Calculated properties

fluorinated w-ZnO(10-10), 11.9 F nm⁻², surface Zn atom (bonded to 2 O and F, and to F of the adsorbate; 2.7 Å below the adsorbate-free surface's top heavy atom) beside reacted WF6 (split into F5W (on O and Zn) and F (on Zn)), surface concentration Γ = 0.75 nm⁻² / r2SCAN on r2SCAN+rVV10 geometries (remark: the surface is metastable, as it has a lower form; other products may be lower) / Zn Bader charge (ground state) 1.35 e / final-state Bader charge of Zn, including the core-hole charge 1.96 e